Calculated properties

* Pt4Ni2GeSi2 (Pm), As dopant on a Si site (site 2 of 2), 1-in-8 replacement: r2SCAN+rVV10 substitution energy E_sub 1.65 eV
* Ti2WC2 (R3m), Nb substituting for Ti (3-fold site), 1 in 14: PET-OMat-S (machine-learned potential) substitution energy E_sub 0.41 eV
* 6R-TaSe2 (R3m), Au substituting for Ta (site 1 of 2), 1 in 8: r2SCAN+D3(BJ) substitution energy E_sub 3.51 eV
* SrVCoP2 (I-4m2), Cu dopant on a Co site, 1-in-5 replacement: HSE06 (remark: doubtful) substitution energy E_sub -0.17 eV